| formula | space group | functional | longitudinal speed of sound in a polycrystal [km/s] | transverse speed of sound in a polycrystal [km/s] | elastic Debye temperature [K] |
|---|---|---|---|---|---|
| FeHgPt2 | #123 | DFT (PBE) | 3.589 | 1.584 | 210.8 |